r²SCAN run on PdCrTiO6 [P42nm] finished: hull distance = 44 meV atom⁻¹, cohesive energy (E_coh) = 5.21 eV/atom, D_calc = 5.49 g/cm^3
r²SCAN+U run on monoclinic Cr₃AlLi₄O₈ [P2/m] finished: formation energy = -2.57 eV/atom
r²SCAN run on SrCa2Ga [Pnma] finished: density of states at the Fermi level = 0.47 per eV per atom
r²SCAN+U+rVV10 run on rhombohedral TiNa₆Br₈ [R3̄m] finished: average QTAIM atomic volume of Na = 9.4 Å³, average QTAIM atomic volume of Ti = 13.1 Å³, average QTAIM atomic volume of Br = 41.0 Å³